[DFT-PBE] NaYAgIn, (110) film, about 8 Å thick, with Tl for the outermost In: work function Φ = 3.35 eV
[MACE-MPA-0 (machine-learned potential)] PdPtTe₂ (No. 160), neutral Pt-on-Te antisite defect (next to 3 Pd), 28-atom cell, from the pure elements (remark: doubtful: it includes the strain energy of another functional's geometry): E_form = 1.37 eV
[DFT-PBE] TiWN (No. 156): formation energy from the elements = -0.77 eV atom⁻¹
[DFT-PBE] (110)-oriented AuGa₂ surface (No. 225), 11.0 Å film (remark: doubtful): electronic DOS in a window of about ±0.2 eV centered on the Fermi energy = 0.373 states/eV per atom
[SCAN] MgIn2S4 (I41/amd), As substituting for S, 1 in 16 (remark: doubtful): total magnetic moment per cell = 0.333 μB, maximum local spin moment = 0.103 μB
[DFT-PBE] Ti₃Co₂NiSi₃ (No. 38): lowest zone-center optical phonon frequency (negative if imaginary) = 112.0 cm-1
[DFT-PBEsol] (110)-oriented europium sulfide surface (No. 225), 6.1 Å film: magnetic moment = 3.50 μ_B/atom
[rev-vdW-DF2] ordered MoS₀.₇₅Te₀.₅Se₀.₇₅ (No. 6): formation energy from the elements = -0.69 eV atom⁻¹